ordered Pt₄NiZn₀.₅Hg₀.₅ [I4/mmm] was studied in MACE-MPA-0 (machine-learned potential), where its average volume per atom equals 15.1 Å³ per atom.
Within PET-OMat-S (machine-learned potential), Na₂TlBiI₃Br₃ [P1] is found to have an average volume per atom of 39.9 Å³ per atom.
Within HSE12, Y₆InBiC₂ [Fm3̄m] is found to have an average volume per atom of 23.5 Å³ per atom.
Within PET-MAD-S 1.6+D3(BJ) (machine-learned potential), Cs₂CaThSe₄ [P2/m] is found to have an average volume per atom of 33.9 Å³ per atom.
Within r2SCAN, In₂SnBi₂ [C2/m] (ε_biax = -0.5% in the (100) plane) is found to have an average volume per atom of 29.6 Å³ per atom.
Zr₄As₃PTe₂Se₂ [P1] was studied in PBEsol, where its average volume per atom equals 20.7 Å³ per atom.
Within HSE06, CuAgZnSiSe₄ [I4̄] is found to have an average volume per atom of 22.9 Å³ per atom.
ordered Mg₀.₂₅Cd₀.₅Zn₀.₂₅S [Pm] was studied in PBEsol, where its average volume per atom equals 22.7 Å³ per atom.